Crystal  Symmetry  Theory  Re ε_r at 633 nm wavelength  ε_2 at 633 nm
AsCoLaN  P4/nmm, #129  r2SCAN  10  5.3